{"formula": "amorphous InGaZnO4", "case": "Ga atom (bonded to 4 O; 2.56 Å from the defect) at interstitial H (charge -1; as H on metal; nearest metals Zn at 1.6 Å, Zn at 1.8 Å, Ga at 2.6 Å, Zn at 2.7 Å and In at 3.2 Å)", "xc": "HSE06 on r2SCAN geometries", "remark": "such values missed their lab check; a learned potential made the glass; usually not the lowest form at this charge", "quadrupole coupling C_Q of ⁷¹Ga [MHz]": 12.8}
{"formula": "amorphous In-Ga oxide (In:Ga = 1:2)", "case": "Ga atom (bonded to 4 O; to 5 O without the defect; 2.11 Å from the defect) at an O vacancy (charge +2; the missing O was bonded to 1 In and 2 Ga; nearest metals Ga at 2.1 Å, In at 2.1 Å, Ga at 2.2 Å, Ga at 2.6 Å and Ga at 3.4 Å)", "xc": "r2SCAN meta-GGA", "remark": "such values missed their lab check; a learned potential made the glass; includes a lasting rearrangement of the glass", "quadrupole coupling C_Q of ⁷¹Ga [MHz]": 21.1, "field-gradient asymmetry η": 0.36}